DFT results

[r2SCAN+rVV10] hydrogenated amorphous silicon carbonitride (a-SiCN:H, 39 at.% H, Si36N22C28H54 cell), reaction Si-N + HBr → Si-Br + H-N of one molecule with one Si-N bond, for one typical Si–N bond of length 1.77 Å, Si bound to 1 N and 3 C, departing N bound to 3 Si, Si–N–Si angles of 113° and 119° to this bond (remark: this method missed its lab check on reaction energies; the glass is a bond-switching model): ΔrE relative to the infinitely separated molecule and glass, negative if exoergic = 0.77 eV